First-principles data

We ran PET-OMat-S (machine-learned potential) on CoGeMn₂ in F4̄3m, cubic (biaxially strained by -1% in the (001) plane) and found that its total energy per atom referenced to zero strain is 1.819 meV atom⁻¹ and its mean in-plane normal stress in the tension-positive convention is -2.489 GPa. We ran AM05 on tetragonal rutile tin dioxide (+0.8% [110] uniaxial strain) and found that its total energy per atom referenced to zero strain is 0.664 meV atom⁻¹ and its axial stress under uniaxial loading (tensile positive) is 2.522 GPa. We ran DFT-r2SCAN on H₃Na₂Rb in Immm, orthorhombic (-0.75% [001] uniaxial strain) and found that its total energy per atom referenced to zero strain is 0.102 meV atom⁻¹ and its axial stress under uniaxial loading (tensile positive) is -0.241 GPa. We ran r²SCAN+rVV10 on CaS₂Sn in P4/mmm, tetragonal (biaxially strained by +1.5% in the (001) plane) and found that its total energy per atom referenced to zero strain is 5.017 meV atom⁻¹ and its mean in-plane normal stress in the tension-positive convention is 2.187 GPa. We ran MACE-MPA-0 (machine-learned potential) on 27R-silicon carbide (-3% [11̄00] uniaxial strain) and found that its total energy per atom referenced to zero strain is 12.20 meV atom⁻¹ and its axial stress under uniaxial loading (tensile positive) is -12.35 GPa. We ran DFT-PBEsol on AsB₂N in P4̄m2, tetragonal (biaxially strained by +1% in the (001) plane) and found that its total energy per atom referenced to zero strain is 2.275 meV atom⁻¹ and its mean in-plane normal stress in the tension-positive convention is 4.274 GPa. We ran Tersoff (force field) on GeSi5 in Imm2 (-0.75% uniaxial strain along [010]) and found that its total energy per atom referenced to zero strain is 0.509 meV atom⁻¹ and its axial stress under uniaxial loading (tensile positive) is -1.056 GPa. When MnP-type nickel monosilicide (+0.75% [010] uniaxial strain) is calculated with MACE-MPA-0 (machine-learned potential), the total energy per atom referenced to zero strain is 0.121 meV atom⁻¹ and the axial stress under uniaxial loading (tensile positive) is 0.427 GPa. We ran MEAM (force field) on rock-salt niobium monocarbide (+2.25% [111] uniaxial strain) and found that its total energy per atom referenced to zero strain is 8.266 meV atom⁻¹ and its axial stress under uniaxial loading (tensile positive) is 10.00 GPa. We ran LAK on Bi₂KMg₄Sb in P4/mmm, tetragonal (+2.4% [001] uniaxial strain) and found that its total energy per atom referenced to zero strain is 1.857 meV atom⁻¹ and its axial stress under uniaxial loading (tensile positive) is 0.784 GPa. When half-Heusler PdSbY in F4̄3m, cubic (biaxially strained by -2.4% in the (001) plane) is calculated with r²SCAN+SOC, the total energy per atom referenced to zero strain is 14.71 meV atom⁻¹ and the mean in-plane normal stress in the tension-positive convention is -4.237 GPa. When Al₄CO₄ (aluminum tetraoxycarbide) in Cmc2₁, orthorhombic (+1% [010] uniaxial strain) is calculated with DFT-PBEsol, the total energy per atom referenced to zero strain is 0.459 meV atom⁻¹ and the axial stress under uniaxial loading (tensile positive) is 1.185 GPa. We ran DFT-PBEsol on As₂BaCdSr in Cmc2₁, orthorhombic (biaxially strained by -3% in the (001) plane, cell otherwise fixed) and found that its total energy per atom referenced to zero strain is 20.93 meV atom⁻¹ and its mean in-plane normal stress in the tension-positive convention is -4.076 GPa. We ran vdW-DF-C09 on Ruddlesden-Popper strontium orthotitanate ([001], [110] shear strain component = +2.25%) and found that its total energy per atom referenced to zero strain is 1.543 meV atom⁻¹ and its shear component of the stress tensor is 1.649 GPa. When Ga5PAs3Sb in R3m (+2.25% uniaxial strain along [11-20]) is calculated with GFN1-xTB (tight binding), the total energy per atom referenced to zero strain is 2.621 meV atom⁻¹ and the axial stress under uniaxial loading (tensile positive) is 1.552 GPa. When KAgF2 in P63/mmc (+3% biaxial strain in the (11-20) plane, other dimensions held) is calculated with vdW-DF-cx, the total energy per atom referenced to zero strain is 9.065 meV atom⁻¹ and the mean in-plane normal stress in the tension-positive convention is 2.755 GPa. We ran BEEF-vdW on Au₂BaO₄ in I4₁/a, tetragonal (-1.2% [001] uniaxial strain) and found that its total energy per atom referenced to zero strain is 1.070 meV atom⁻¹ and its axial stress under uniaxial loading (tensile positive) is -1.726 GPa. When CsSe₄TlY₂ in P6̄m2, hexagonal (uniaxial strain ∥ [0001]: +1%, transverse dimensions constant) is calculated with MS-B86bl, the total energy per atom referenced to zero strain is 0.546 meV atom⁻¹ and the axial stress under uniaxial loading (tensile positive) is 0.612 GPa. When Hg₂Mg₂Se₃Te in R3m, rhombohedral (biaxially strained by +2% in the (112̄0) plane, cell otherwise fixed) is calculated with MACE-MPA-0 (machine-learned potential), the total energy per atom referenced to zero strain is 6.526 meV atom⁻¹ and the mean in-plane normal stress in the tension-positive convention is 1.627 GPa. When AlBiSe in P21/m (-1.2% uniaxial strain along [010]) is calculated with rVV10, the total energy per atom referenced to zero strain is 0.809 meV atom⁻¹ and the axial stress under uniaxial loading (tensile positive) is -0.656 GPa. We ran DFT-r2SCAN on Cd₆SeTe₅ in Cm, monoclinic (biaxially strained by +2.25% in the (010) plane, cell otherwise fixed) and found that its total energy per atom referenced to zero strain is 9.666 meV atom⁻¹ and its mean in-plane normal stress in the tension-positive convention is 1.924 GPa. We ran MACE-MPA-0 (machine-learned potential) on Al₃CoNiRu in P4mm, tetragonal (biaxially strained by -1% in the (110) plane) and found that its total energy per atom referenced to zero strain is 2.986 meV atom⁻¹ and its mean in-plane normal stress in the tension-positive convention is -3.929 GPa. When AsCa₄OSb in I4mm, tetragonal (biaxially strained by -0.8% in the (100) plane) is calculated with r²SCAN+D3(BJ), the total energy per atom referenced to zero strain is 1.197 meV atom⁻¹ and the mean in-plane normal stress in the tension-positive convention is -1.026 GPa. When SnHfO3 in R3m (-4.5% biaxial strain in the (0001) plane) is calculated with DFT (LDA), the total energy per atom referenced to zero strain is 53.52 meV atom⁻¹ and the mean in-plane normal stress in the tension-positive convention is -14.00 GPa.